DFT results

Crystal & Symmetry & Case & Functional & Remark & Result \\
\hline
Hf3In2 & R-3m, #166 & - & DFT (PBEsol) & - & V/N 21.1 Å³ per atom \\
ZrCo2Si3 & I4/mmm & - & DFT (PBEsol) & - & V/N 13.7 Å³ per atom \\
Ba7Sb3N2 & I4/mmm, #139 & - & r2SCAN meta-GGA & - & calculated band gap 0.00 eV \\
iridium trifluoride & R-3c, #167 & - & GW (G₀W₀@PBEsol) & - & calculated band gap 2.46 eV \\
double perovskite Ba2MnWO6 & Fm-3m & - & DFT (PBEsol) & not the ground state & polycrystalline Poisson's ratio ν (Hill average) 0.290; longitudinal wave speed cL in a polycrystal 5.188 km/s; polycrystalline transverse sound velocity 2.822 km/s; ΘD (elastic) 393.3 K \\
B3AlP3As & Pmm2 & - & r2SCAN meta-GGA & - & V/N 14.1 Å³ per atom \\
Co2Ru4Ni6Cu3 & C2/m, #12 & - & r2SCAN meta-GGA & - & density of states within about 0.4 eV of the Fermi energy 0.940 states/eV per atom; electron spin polarization in an energy window around EF -28.94 %; highest spin magnetic moment among all atomic sites 1.676 μB \\
Pd6CuAuIn2 & P-1, #2 & (001)-plane biaxial strain: +1.6% & r2SCAN+SOC & - & density of states within about 0.4 eV of the Fermi energy 0.394 states/eV per atom \\
Cu2TlBSe4 & Ama2 & - & PET-OMat-S (machine-learned potential) & - & modulus of rigidity (Hill average) 23.20 GPa; polycrystalline Young's modulus (Hill) 61.61 GPa; polycrystalline Poisson's ratio ν (Hill average) 0.328; longitudinal wave speed cL in a polycrystal 3.790 km/s; polycrystalline transverse sound velocity 1.918 km/s; ΘD (elastic) 229.7 K \\
V5RhAl2 & P-4m2, #115 & - & MACE-MPA-0 (machine-learned potential) & - & lowest zone-center optical phonon frequency (negative if imaginary) 106.8 cm^-1 \\
VPtSe3Te & Cm, #8 & (100)-plane biaxial strain: +3% & r2SCAN+D3(BJ) & - & longest center-to-vertex distance in the Te coordination polyhedron 2.798 Å; relative change in the (100) interplanar spacing -4.443 % \\
CaMgSi2P4 & I-4, #82 & - & DFT (PBEsol) & - & ΔEf -0.51 eV atom⁻¹ \\